LiCuCl2 in R-3m, #166, at 3 gigapascals by LDA → hole mass (harmonic mean over directions) 1.499 m_e